Calculated properties

[PBEsol] HfTi intermetallic in C2/m (remark: doubtful: it includes the strain energy of another functional's geometry): formation enthalpy = 0.04 eV per atom
[PET-OMAD-S (machine-learned potential)] Hg₂Zn₃S₄Se in Imm2: formation enthalpy = -0.54 eV per atom
[r2SCAN] niobium vanadium oxide NbV₃O₈ in P2/m (remark: doubtful: it includes the strain energy of another functional's geometry): formation enthalpy = -2.75 eV per atom
[PBEsol] hafnium zirconium tin selenide HfZrSn₂Se₈ in C2: formation enthalpy = -0.57 eV per atom
[LDA] WPt3 in I4/mmm (remark: doubtful: it includes the strain energy of another functional's geometry): formation enthalpy = -0.24 eV per atom
[PBE] Ta₂Nb₂Se₃STe₄, two-dimensional structure: formation enthalpy = -0.65 eV per atom
[revPBE] θ-Al₂O₃ (remark: doubtful: it includes the strain energy of another functional's geometry): formation enthalpy = -2.76 eV per atom; vs lab value: Al2O3 (corundum, R-3c): formation enthalpy -1675.7 kJ/mol, or -3.4735 eV/atom (single crystal, 298.15 K, combustion calorimetry)
[r2SCAN] TiGa₃ intermetallic in Pm-3m: formation enthalpy = -0.33 eV per atom
[PET-OMAD-S+D3(BJ) (machine-learned potential)] Mg3ZnCd4S8 in Pm: formation enthalpy = -0.99 eV per atom
[PET-OMat-S (machine-learned potential)] CoNi₂ intermetallic in P-3m1: formation enthalpy = 0.00 eV per atom
[rev-vdW-DF2] Ge2MnTe4 in R3m, sheet, 1 layer: formation enthalpy = -0.06 eV per atom
[rev-vdW-DF2] Cr2TaNbSe8 in Pm: formation enthalpy = -0.63 eV per atom
[LAK] Y₄O₄TeSe in Cmmm (remark: doubtful: it includes the strain energy of another functional's geometry): formation enthalpy = -3.28 eV per atom
[LDA] zirconium cobalt silicide ZrCo₆Si₆ in P6/mmm: formation enthalpy = -0.70 eV per atom
[SevenNet-0 (machine-learned potential)] LaGdO₂S in P3m1: formation enthalpy = -3.17 eV per atom
[PBEsol] hafnium zirconium titanium nitride HfZrTiN₃ in P3m1: formation enthalpy = -1.88 eV per atom